## Al diffusion along the Σ13 (431)[-111] symmetric tilt grain boundary in fcc Cu
RPBE results
remark: the same calculation in r2SCAN missed its lab check
segregation energy from the Cu lattice interior, most stable bulk site as reference (negative = stable segregation): -0.11 eV

## Zr-doped wurtzite AlN with Zr on 6.25% of cation sites and charge-compensating vacancies on 2.08% of cation sites, (0001) epitaxial film, biaxial strain of +1%, alloy modelled by one Al44Zr3N48 SQS, spatially uniform P reversal passing through hexagonal BN-like layers
r2SCAN meta-GGA results
remark: not checked against measurements
polarisation switching barrier: 270.9 meV per formula unit
energy of the switched state relative to the initial state, with the dopant sites unchanged: 0.1 meV per formula unit
spontaneous polarisation along c, taken as half the switched charge: 120.6 μC cm⁻²